DFT results

HSE06 on r2SCAN geometries run on amorphous InGaZnO4, Zn atom (bonded to 4 O; to 5 O without the defect; 2.67 Å from the defect) at an O vacancy (charge +2; the missing O was bonded to 2 In and 1 Zn; nearest metals In at 2.2 Å, Ga at 2.4 Å, Zn at 2.7 Å, Ga at 3.0 Å and In at 3.0 Å) (remark: such values missed their lab check; a learned potential made the glass) finished: nuclear quadrupole coupling constant C_Q of ⁶⁷Zn = -23.7 MHz